{"formula": "LaLu7Si8O28", "sg": "P1, triclinic", "xc": "PBEsol", "mean electronic relative permittivity": 3.562, "long-wavelength refractive index (mean over directions)": 1.887}
{"formula": "Y3Pt2Ni", "case": "(110) film, ~12 Å thick ({110} of the parent cubic lattice), outermost Pt replaced by Co", "xc": "HSE06", "work function [eV]": 3.27}
{"formula": "BaSrTe2", "sg": "R3m", "case": "(11-20) surface, 4.7 Å film", "xc": "r²SCAN", "electron affinity [eV]": 2.07}
{"formula": "Zr5AlPb2", "sg": "I4/mcm", "case": "(101) surface, 12.3 Å film", "xc": "PBEsol", "surface energy [J/m²]": 1.68}
{"formula": "Hf6VSb2", "sg": "P-62m, hexagonal", "xc": "PBEsol", "energy of formation [eV per atom]": -0.36}
{"formula": "Al3In3P2As3Sb", "sg": "Pmm2", "xc": "WC", "remark": "doubtful: it includes the strain energy of another functional's geometry", "energy of mixing from In6P2As3Sb and Al6P2As3Sb in the Pmm2 structure [meV/atom]": 13.90}
{"formula": "ScHfSn", "case": "(100) film, ~8 Å slab cut parallel to {110} of the tetragonal parent structure, with Ti occupying the outermost Sc sites", "xc": "HSE06", "work function [eV]": 3.75}
{"formula": "Ta5WMo4", "sg": "P4/mmm", "xc": "HISS", "calculated band gap [eV]": 0.00}
{"formula": "Hf2Ta2C3", "sg": "P-1, triclinic", "case": "neutral point defect Ta_Hf, 35-atom cell, chemical potentials of the pure elements", "xc": "rev-vdW-DF2", "remark": "doubtful: it includes the strain energy of another functional's geometry", "defect formation energy [eV]": 0.77}
{"formula": "BeZnHg3Te5", "sg": "Pm, monoclinic", "xc": "r²SCAN", "density [g/cm³]": 6.945, "mean distance to the nearest neighbour [Å]": 2.657, "lattice constant a [Å]": 7.714, "lattice constant b [Å]": 4.456, "lattice constant c [Å]": 18.47, "β of the conventional cell [°]": 98.12}
{"formula": "Hf2Ta2C3N", "sg": "Pmmm", "case": "neutral N-on-C antisite (next to 2 Hf and 4 Ta), 32-atom cell", "xc": "HISS", "density of states within about 0.4 eV of the Fermi level [states/eV per atom]": 0.201}
{"formula": "GaAl3B2P6", "sg": "C2, monoclinic", "xc": "CAM-B3LYP", "calculated widest gap near the Fermi level [eV]": 4.433, "calculated gap between filled and empty levels [eV]": 4.433}